DFT (PBE) gives orthorhombic SnPb4SeS4 [Imm2, No. 44] (remark: doubtful: the gap is so narrow that the bands may be inverted) an electron band mass of 0.12 m0.

DFT (PBE) predicts that rhombohedral ordered AlP0.5Sb0.125As0.375 [R3m, No. 160] has an electron band mass of 0.28 m0.

PBE+D3(BJ) predicts that an atomically thin sheet of monoclinic ordered SnS0.5Se1.5 [P2_1/m, No. 11] (2L) (remark: doubtful) has an electron band mass of 0.33 m0.

PBEsol+D3(BJ) predicts that rhombohedral BiSbSe2Te [R3m, No. 160] (remark: doubtful: the gap is so narrow that the bands may be inverted) has an electron band mass of 0.12 m0.

r2SCAN+rVV10 gives an atomically thin sheet of trigonal H2NiO2 [P-3m1, No. 164] (3L) an electron band mass of 0.71 m0.

r2SCAN meta-GGA predicts that tetragonal lead tin selenide (Pb4SnSe5) [I4/mmm, No. 139] has an electron band mass of 0.14 m0.

DFT (PBE) gives Li2CdGeO4 [C2221] an electron band mass of 0.41 m0.

PBE+D3(BJ) predicts that AgAlCl4 [P-1] has an electron band mass of 0.40 m0.